Q: What does r²SCAN give for LaCrSe3 (space group Pnma)?
A: The vibrational free energy F_vib at T = 50 K is 27 meV/atom, the vibrational free energy F_vib at T = 100 K is 23 meV/atom, the vibrational free energy F_vib at T = 200 K is 2 meV/atom, the vibrational free energy F_vib at T = 298 K is -30 meV/atom, the vibrational free energy F_vib at T = 600 K is -171 meV/atom and the vibrational free energy F_vib at T = 1000 K is -418 meV/atom.

Task: estimate the r²SCAN result for Co2VGa (space group Fm-3m).
Answer: vibrational free energy F_vib at T = 50 K 40 meV/atom, vibrational free energy F_vib at T = 100 K 38 meV/atom, vibrational free energy F_vib at T = 200 K 25 meV/atom, vibrational free energy F_vib at T = 298 K 3 meV/atom, vibrational free energy F_vib at T = 600 K -108 meV/atom and vibrational free energy F_vib at T = 1000 K -315 meV/atom

Q: What does r²SCAN give for SrCa3Ti4O12 (space group Pm)?
A: The vibrational free energy F_vib at T = 50 K is 63 meV/atom, the vibrational free energy F_vib at T = 100 K is 62 meV/atom, the vibrational free energy F_vib at T = 200 K is 53 meV/atom, the vibrational free energy F_vib at T = 298 K is 36 meV/atom, the vibrational free energy F_vib at T = 600 K is -51 meV/atom and the vibrational free energy F_vib at T = 1000 K is -223 meV/atom.

Q: What does r²SCAN+rVV10 give for Sr2SnS4 (space group Ama2)?
A: The vibrational free energy F_vib at T = 50 K is 32 meV/atom, the vibrational free energy F_vib at T = 100 K is 28 meV/atom, the vibrational free energy F_vib at T = 200 K is 7 meV/atom, the vibrational free energy F_vib at T = 298 K is -24 meV/atom, the vibrational free energy F_vib at T = 600 K is -161 meV/atom and the vibrational free energy F_vib at T = 1000 K is -402 meV/atom.

Task: estimate the r²SCAN result for RhRuF6 (space group R-3).
Answer: vibrational free energy F_vib at T = 50 K 60 meV/atom, vibrational free energy F_vib at T = 100 K 58 meV/atom, vibrational free energy F_vib at T = 200 K 49 meV/atom, vibrational free energy F_vib at T = 298 K 31 meV/atom, vibrational free energy F_vib at T = 600 K -59 meV/atom and vibrational free energy F_vib at T = 1000 K -236 meV/atom

Task: estimate the r²SCAN result for Cs2NaAsO4 (space group P21/m).
Answer: vibrational free energy F_vib at T = 50 K 51 meV/atom, vibrational free energy F_vib at T = 100 K 47 meV/atom, vibrational free energy F_vib at T = 200 K 28 meV/atom, vibrational free energy F_vib at T = 298 K 0.0 meV/atom, vibrational free energy F_vib at T = 600 K -123 meV/atom and vibrational free energy F_vib at T = 1000 K -342 meV/atom

Q: What does r²SCAN give for ZrCrSi (space group Pnma)?
A: The vibrational free energy F_vib at T = 50 K is 43 meV/atom, the vibrational free energy F_vib at T = 100 K is 41 meV/atom, the vibrational free energy F_vib at T = 200 K is 29 meV/atom, the vibrational free energy F_vib at T = 298 K is 6 meV/atom, the vibrational free energy F_vib at T = 600 K is -102 meV/atom and the vibrational free energy F_vib at T = 1000 K is -305 meV/atom.

Task: estimate the r²SCAN+rVV10 result for CH4LiO3P (space group P21/c).
Answer: vibrational free energy F_vib at T = 50 K 178 meV/atom, vibrational free energy F_vib at T = 100 K 177 meV/atom, vibrational free energy F_vib at T = 200 K 171 meV/atom, vibrational free energy F_vib at T = 298 K 160 meV/atom, vibrational free energy F_vib at T = 600 K 104 meV/atom and vibrational free energy F_vib at T = 1000 K -11 meV/atom

Task: estimate the r²SCAN+U result for AgZnNiF6 (space group C2/c).
Answer: vibrational free energy F_vib at T = 50 K 47 meV/atom, vibrational free energy F_vib at T = 100 K 44 meV/atom, vibrational free energy F_vib at T = 200 K 31 meV/atom, vibrational free energy F_vib at T = 298 K 9 meV/atom, vibrational free energy F_vib at T = 600 K -98 meV/atom and vibrational free energy F_vib at T = 1000 K -299 meV/atom

Q: What does r²SCAN give for SrMnSbF (space group P4/nmm)?
A: The vibrational free energy F_vib at T = 50 K is 28 meV/atom, the vibrational free energy F_vib at T = 100 K is 24 meV/atom, the vibrational free energy F_vib at T = 200 K is 3 meV/atom, the vibrational free energy F_vib at T = 298 K is -29 meV/atom, the vibrational free energy F_vib at T = 600 K is -169 meV/atom and the vibrational free energy F_vib at T = 1000 K is -416 meV/atom.

Task: estimate the r²SCAN result for KNaNdNbO5 (space group P4/nmm).
Answer: vibrational free energy F_vib at T = 50 K 57 meV/atom, vibrational free energy F_vib at T = 100 K 55 meV/atom, vibrational free energy F_vib at T = 200 K 43 meV/atom, vibrational free energy F_vib at T = 298 K 22 meV/atom, vibrational free energy F_vib at T = 600 K -78 meV/atom and vibrational free energy F_vib at T = 1000 K -267 meV/atom

Q: What does r²SCAN+U give for LaCoSeO6 (space group P312)?
A: The vibrational free energy F_vib at T = 50 K is 76 meV/atom, the vibrational free energy F_vib at T = 100 K is 75 meV/atom, the vibrational free energy F_vib at T = 200 K is 67 meV/atom, the vibrational free energy F_vib at T = 298 K is 53 meV/atom, the vibrational free energy F_vib at T = 600 K is -23 meV/atom and the vibrational free energy F_vib at T = 1000 K is -179 meV/atom.